{"formula": "am-InGaZnO₄", "case": "In atom (neighbours O at 2.09, 2.10, 2.14 and 2.45 Å; H at 1.79 Å; nearest metal Ga at 3.14 Å; 1.79 Å from the defect) at interstitial H (charge -1; as H on metal; nearest metals In at 1.8 Å, Zn at 2.0 Å, Ga at 2.9 Å, Ga at 3.0 Å and Ga at 3.2 Å)", "xc": "r²SCAN ΔSCF", "remark": "not checked against measurements; a learned potential made the glass; usually not the lowest form at this charge; includes a lasting rearrangement of the glass; without the cell's charged background, about 0.2 eV higher per unit of positive charge", "In 3d chemical shift in binding energy, referenced to the average of all In sites in the defect-free film [eV]": -0.14}
{"formula": "amorphous oxide with a metal composition of In:Ga:Zn = 2:1:1", "case": "In atom (with a share of the trapped electrons; neighbours O at 2.16, 2.17 and 2.38 Å; nearest metal Zn at 2.71 Å; 5.19 Å from the defect) at interstitial H (charge -1; as a hydroxyl; nearest metals In at 2.5 Å, In at 2.7 Å, Zn at 2.8 Å, Zn at 2.8 Å and In at 2.9 Å)", "xc": "LAK ΔSCF on r²SCAN geometries", "remark": "not checked against measurements; a learned potential made the glass; the structure isn't a minimum in HSE06; metals trap two of the electrons, and in HSE06 such forms are almost never as stable as charge +1; includes a lasting rearrangement of the glass; without the cell's charged background, about 0.2 eV higher per unit of positive charge", "In 3d chemical shift in binding energy, referenced to the average of all In sites in the defect-free film [eV]": -0.31}
{"formula": "amorphous oxide with a metal composition of In:Ga:Zn = 10:1:1", "case": "In atom (neighbours O at 2.08, 2.11, 2.21, 2.23 and 2.43 Å; H at 1.87 Å; nearest metal In at 3.11 Å; 1.87 Å from the defect) at interstitial H (charge -1; as H on metal; nearest metals In at 1.9 Å, In at 2.2 Å, In at 2.6 Å, In at 3.2 Å and In at 3.3 Å)", "xc": "r²SCAN ΔSCF", "remark": "not checked against measurements; a learned potential made the glass; usually not the lowest form at this charge; without the cell's charged background, about 0.2 eV higher per unit of positive charge", "In 3d chemical shift in binding energy, referenced to the average of all In sites in the defect-free film [eV]": -0.18}
{"formula": "bilayer of a-SiO₂ on top of a-InGaZnO₄", "case": "In atom (bonded to 4 O at 2.00 to 2.12 Å; 1.9 Å into the amorphous InGaZnO4 from the interface) in a stack", "xc": "HSE06 ΔSCF", "remark": "atoms' shifts narrowly missed their lab check; one small model of the interface", "core-level shift (CLS) of In 3d from its mean binding energy at interior sites of the amorphous InGaZnO₄ [eV]": 0.52}
{"formula": "amorphous oxide with a metal composition of In:Ga:Zn = 4:2:3", "case": "In atom (with a share of the trapped electrons; neighbours O at 2.13, 2.14, 2.14 and 2.32 Å; nearest metal Ga at 2.61 Å; 4.18 Å from the defect) at interstitial H (charge -1; as a hydroxyl; nearest metals Zn at 2.3 Å, Ga at 2.3 Å, Zn at 2.6 Å, Zn at 2.7 Å and In at 2.7 Å)", "xc": "r²SCAN ΔSCF", "remark": "not checked against measurements; a learned potential made the glass; metals trap two of the electrons, and in HSE06 such forms are almost never as stable as charge +1; without the cell's charged background, about 0.2 eV higher per unit of positive charge", "In 3d chemical shift in binding energy, referenced to the average of all In sites in the defect-free film [eV]": -0.45}
{"formula": "amorphous oxide with a metal composition of In:Ga:Zn = 5:1:6", "case": "In atom (neighbours O at 2.04, 2.08, 2.17, 2.17 and 2.27 Å; nearest metal Zn at 3.06 Å), sample 1, generated by quenching, no defect introduced", "xc": "LAK ΔSCF on r²SCAN geometries", "remark": "not checked against measurements; a learned potential made the glass", "In 3d chemical shift in binding energy, referenced to the average of all In sites in the defect-free film [eV]": 0.00}
{"formula": "amorphous oxide with a metal composition of In:Ga:Zn = 3:1:1", "case": "In atom (neighbours O at 2.12, 2.14, 2.15, 2.22 and 2.34 Å; H at 1.80 Å; nearest metal Zn at 3.10 Å; 1.8 Å from the defect) at interstitial H (charge -1; as H on metal; nearest metals In at 1.8 Å, In at 2.2 Å, Ga at 2.9 Å, In at 3.0 Å and Zn at 3.7 Å)", "xc": "LAK ΔSCF on r²SCAN geometries", "remark": "not checked against measurements; a learned potential made the glass; usually not the lowest form at this charge; includes a lasting rearrangement of the glass; without the cell's charged background, about 0.2 eV higher per unit of positive charge", "In 3d chemical shift in binding energy, referenced to the average of all In sites in the defect-free film [eV]": -0.50}
{"formula": "bixbyite In₂O₃", "sg": "Ia-3", "case": "pair made of interstitial O and substitutional W on the In site, charge +3, on the In site with 6 O at 2.13 to 2.23 Å, atom: In with 6 O at 2.08 to 2.39 Å, 3.4 Å from the defect", "xc": "r²SCAN ΔSCF", "remark": "such values missed their lab check, which had only other elements", "In 3d XPS chemical shift vs. the equivalent site in the defect-free crystal [eV]": 1.27, "ΔEB(In 3d) relative to the perfect-crystal In site average [eV]": 1.28, "initial-state In 3d binding-energy shift with respect to the corresponding site in the pristine crystal [eV]": 1.30, "final-state contribution to the In 3d core-level shift relative to the same site in the perfect crystal [eV]": -0.03}
{"formula": "non-crystalline In-Ga oxide of metal composition In:Ga = 3:1", "case": "In atom (neighbours O at 2.12, 2.15, 2.15, 2.27 and 2.38 Å; H at 1.80 Å; nearest metal In at 3.30 Å; 1.8 Å from the defect) at interstitial H (charge -1; as H on metal; nearest metals In at 1.8 Å, In at 1.9 Å, Ga at 2.8 Å, Ga at 3.2 Å and In at 3.5 Å)", "xc": "r²SCAN ΔSCF", "remark": "not checked against measurements; a learned potential made the glass; usually not the lowest form at this charge; without the cell's charged background, about 0.2 eV higher per unit of positive charge", "In 3d chemical shift in binding energy, referenced to the average of all In sites in the defect-free film [eV]": -0.22}
{"formula": "amorphous In-Ga-Zn oxide (In:Ga:Zn = 4:1:1)", "case": "In atom (with a share of the trapped electrons; neighbours O at 2.13, 2.18 and 2.21 Å; nearest metal In at 2.74 Å; 2.69 Å from the defect) at interstitial H (charge -1; as a hydroxyl; nearest metals Ga at 2.5 Å, In at 2.6 Å, In at 2.7 Å, Ga at 2.8 Å and In at 3.1 Å)", "xc": "LAK ΔSCF on r²SCAN geometries", "remark": "not checked against measurements; a learned potential made the glass; metals trap two of the electrons, and in HSE06 such forms are almost never as stable as charge +1; includes a lasting rearrangement of the glass; without the cell's charged background, about 0.2 eV higher per unit of positive charge", "In 3d chemical shift in binding energy, referenced to the average of all In sites in the defect-free film [eV]": -0.08}
{"formula": "non-crystalline In-Zn oxide of metal composition In:Zn = 2:1", "case": "In atom (with a share of the trapped electrons; neighbours O at 2.14, 2.16, 2.20 and 2.42 Å; nearest metal In at 2.80 Å; 2.84 Å from the defect) at interstitial H (charge -1; as a hydroxyl; nearest metals In at 2.5 Å, In at 2.8 Å, In at 2.8 Å, In at 3.1 Å and In at 3.4 Å)", "xc": "HSE06 ΔSCF on r²SCAN geometries", "remark": "not checked against measurements; a learned potential made the glass; metals trap two of the electrons, and in HSE06 such forms are almost never as stable as charge +1; includes a lasting rearrangement of the glass; without the cell's charged background, about 0.2 eV higher per unit of positive charge", "In 3d chemical shift in binding energy, referenced to the average of all In sites in the defect-free film [eV]": -0.43}
{"formula": "amorphous In-Ga-Zn oxide (In:Ga:Zn = 2:1:2)", "case": "In atom (with a share of the trapped electrons; neighbours O at 2.14, 2.28 and 2.50 Å; nearest metal Zn at 2.94 Å; 2.51 Å from the defect) at an O vacancy holding one H (charge -1; as H on metal; the missing O was bonded to 1 In, 1 Ga and 1 Zn; nearest metals Ga at 1.8 Å, Zn at 2.0 Å, In at 2.5 Å, Zn at 3.0 Å and Zn at 3.3 Å)", "xc": "r²SCAN ΔSCF", "remark": "not checked against measurements; a learned potential made the glass; it may ionize in a larger cell; metals trap two of the electrons, and in HSE06 such forms are almost never as stable as charge +1; includes a lasting rearrangement of the glass; without the cell's charged background, about 0.2 eV higher per unit of positive charge", "In 3d chemical shift in binding energy, referenced to the average of all In sites in the defect-free film [eV]": -0.62}
{"formula": "amorphous HfO2 on amorphous In3GaZn2O8", "case": "In atom (bonded to 5 O at 2.06 to 2.25 Å; 4.7 Å into the amorphous In3GaZn2O8 from the interface) in a stack", "xc": "PBEsol ΔSCF on HSE06 geometries", "remark": "atoms' shifts narrowly missed their lab check; one small model of the interface", "core-level shift (CLS) of In 3d from its mean binding energy at interior sites of the amorphous In₃GaZn₂O₈ [eV]": 0.29, "initial-state contribution to the In 3d core-level shift relative to the mean line inside the amorphous In₃GaZn₂O₈ [eV]": 0.30, "total minus initial-state In 3d core-level shift (both relative to the mean line inside the amorphous In₃GaZn₂O₈) [eV]": -0.01}
{"formula": "amorphous oxide with a metal composition of In:Ga:Zn = 5:1:3", "case": "In atom (neighbours O at 2.11, 2.14, 2.21, 2.25 and 2.27 Å; H at 2.00 Å; nearest metal Ga at 3.19 Å; 2.0 Å from the defect) at interstitial H (charge -1; as H on metal; nearest metals In at 2.0 Å, In at 2.1 Å, In at 2.3 Å, Zn at 2.8 Å and Ga at 3.4 Å)", "xc": "HSE06 ΔSCF on r²SCAN geometries", "remark": "not checked against measurements; a learned potential made the glass; usually not the lowest form at this charge; without the cell's charged background, about 0.2 eV higher per unit of positive charge", "In 3d chemical shift in binding energy, referenced to the average of all In sites in the defect-free film [eV]": 0.00}
{"formula": "amorphous oxide with a metal composition of In:Ga:Zn = 3:1:2", "case": "In atom (neighbours O at 2.04, 2.10, 2.12 and 2.23 Å; H at 1.77 Å; nearest metal Zn at 2.99 Å; 1.77 Å from the defect) at an O vacancy holding one H (charge +1; as H on metal; the missing O was bonded to 4 In; nearest metals In at 2.0 Å, In at 2.3 Å, In at 2.4 Å, In at 2.4 Å and In at 3.4 Å)", "xc": "r²SCAN ΔSCF", "remark": "not checked against measurements; a learned potential made the glass; the structure isn't a minimum in HSE06; includes a lasting rearrangement of the glass; without the cell's charged background, about 0.2 eV higher per unit of positive charge", "In 3d chemical shift in binding energy, referenced to the average of all In sites in the defect-free film [eV]": 0.13}
{"formula": "non-crystalline In-Ga oxide of metal composition In:Ga = 1:5", "case": "In atom (with a share of the trapped electrons; neighbours O at 2.18, 2.18, 2.23 and 2.42 Å; nearest metal Ga at 2.64 Å; 1.52 Å from the defect) at an O vacancy (charge 0; the missing O was bonded to 1 In and 2 Ga; nearest metals In at 1.5 Å, Ga at 1.8 Å, Ga at 2.5 Å, Ga at 3.4 Å and Ga at 3.7 Å)", "xc": "r²SCAN ΔSCF", "remark": "not checked against measurements; a learned potential made the glass", "In 3d chemical shift in binding energy, referenced to the average of all In sites in the defect-free film [eV]": -0.05}